| Formula | Symmetry | System | Method | Remark | Axial hyperfine parameter b of ⁹¹Zr (defined by A∥ = a + 2b) [MHz] |
|---|---|---|---|---|---|
| ordered Hf0.5Zr0.5O2 | Pc, monoclinic | complex of substitutional carbon on the oxygen site and an oxygen monovacancy, polar orthorhombic phase, Hf and Zr in alternate (001) planes, charge -1, spin 1/2, on the O site with 1 Hf and 2 Zr at a mean 2.11 Å and the O site with 2 Hf and 2 Zr at a mean 2.19 Å, about C1 symmetry, nucleus: Zr with 6 O at 2.11 to 2.23 Å, with the most spin | PBEsol on HSE06 geometries | this charge is never the stable one; the isotropic part lacks core polarization | -16.6 |
| monoclinic zirconium(IV) oxide | - | substitutional copper on the zirconium site, charge 0, spin 1/2, about C1 symmetry, nucleus: Zr with 7 O at 2.08 to 2.18 Å, 2.08 Å from the atom with the most spin | r2SCAN on HSE06 geometries | hardly checked against measurements for such a metal; the isotropic part lacks core polarization; in a test radical the isotropic part was over 25% off the all-electron value | -0.50 |